Calculated properties

With G0W0 with spin-orbit coupling, we obtain for Sn(SeO4)2 in P-3 a computed energy band gap of 5.10 eV.

With r2SCAN+rVV10, we obtain for CsLa2PS2 in P-3m1 a mass per unit volume of 4.55 g cm⁻³, an E_hull (compound itself excluded from the hull) of 4 meV per atom and a cohesive energy of the solid of 5.22 eV per atom.

With PBEsol, we obtain for Nb2AuN in Cmcm a magnetic moment of 0.00 Bohr magnetons per atom.

With r2SCAN+rVV10, we obtain for InMo3S3 in P63/m a compression modulus of 46 GPa.

Calculations on the (501) facet of Be2GaSi2N5 in C2221 with r2SCAN yield a surface energy of 2.53 J/m^2.

With r2SCAN+rVV10, we obtain for AgCuGa2Te2Se2 in C2 an E_f of -0.40 eV per atom.

Calculations on MgMnO3 in C2/m with HSE06 yield a computed energy band gap of 2.91 eV.

Calculations on AgCu2Ga3O6 in P-3m1 with r2SCAN (remark: no self-trapped carrier was found) yield an energy gain on self-trapping of an excess electron of 0.00 eV.

Calculations on NdHfGeTaO8 in C2 with r2SCAN (remark: 4f levels left out) yield a computed energy band gap of 4.37 eV.

Calculations on K3SiPo3 in C2/c with DD-r2SCANH with spin-orbit coupling yield a computed energy band gap of 2.02 eV.

Calculations on Zn2InGaAl2Sn2N8 in Pc with r2SCAN+rVV10 yield an E_hull (compound itself excluded from the hull) of 17 meV per atom.

With r2SCAN+rVV10, we obtain for calcium acetylide in P-3m1 an E_f of -0.05 eV per atom. Experimentally, CaC2 (α) has a formation enthalpy of -62.8 kJ/mol (298 K).

With r2SCAN, we obtain for the (010) facet of WCrCo2B2 in Pmn21 a surface energy of 3.47 J/m^2.

Calculations on the (112) facet of La32CTe23 in I-4 with r2SCAN+rVV10 yield a surface energy of 0.91 J/m^2.

With HSEsol, we obtain for hafnium germanate in I41/a a computed energy band gap of 6.28 eV.

Calculations on CsV7O16 in P-4 with r2SCAN (remark: the magnetic order is undecided) yield a largest atomic magnetic moment of 0.80 Bohr magnetons, a net magnetization of 0.10 T, a modulus of the electron spin polarization P(EF) of 57 % and a lowest energy among non-FM spin configurations, referenced to FM of 0.0 meV per magnetic atom.

Calculations on Fe6Sn2B in P-62m with r2SCAN yield a mass per unit volume of 8.12 g cm⁻³, an E_hull (compound itself excluded from the hull) of 171 meV per atom, a cohesive energy of the solid of 4.43 eV per atom and an electronic DOS g(EF) of 0.40 per eV per atom.

Calculations on Cs2Ga2O(BO3)2 in C2221 with r2SCAN yield a rigidity modulus of 11 GPa and a modulus of elasticity of 31 GPa.

With HSE06, we obtain for LiAg2VO4 in I-42m a computed energy band gap of 2.87 eV.

Calculations on TiW4C5 in Amm2 with r2SCAN yield an E_f of -0.13 eV per atom.

With r2SCAN, we obtain for the (10-2) surface of delta′-SrSiO3 in P21/c a surface energy of 0.88 J/m^2.

Calculations on K6Mo2O9 in P-3m1 with HSE06 yield a computed Eg (direct) of 2.86 eV.

Calculations on Ta22TlGa5SnC16 in R3m with r2SCAN yield an E_f of -0.60 eV per atom.

Calculations on Ni2Cu2Zn3Ge in R-3m with r2SCAN+rVV10 yield an average volume per atom of 12.0 Å^3/atom.